Calculated properties

Formula & Case & Method & Remark & Result \\
\hline
an O vacancy near the interface of amorphous HfO2 on amorphous InGaZnO4 & 0.8 Å into the amorphous HfO2 from interface 1, at a site bonded to 1 Ga + 2 Hf + 1 Zn & HSE06 hybrid DFT & one site in one model & integrated spin density in charge state +1 1 Bohr magnetons; minimum Ga-Zn distance across the vacancy (q = +1) 2.87 Å; largest atomic Hirshfeld spin population, on Ga, charge state +1 0.42 Bohr magnetons \\
V_C near the 4H-SiC/SiO2 interface, SiO2 on both polar faces & 6.4 Å beneath the SiO2-covered (0001) Si face of 4H-SiC, interface 1, site coordinated to 4 Si & HSE06 hybrid DFT & one site in one model & integrated spin density in charge state 0 0.00 Bohr magnetons; nearest Si–Si spacing across the vacancy for q = 0 2.71 Å \\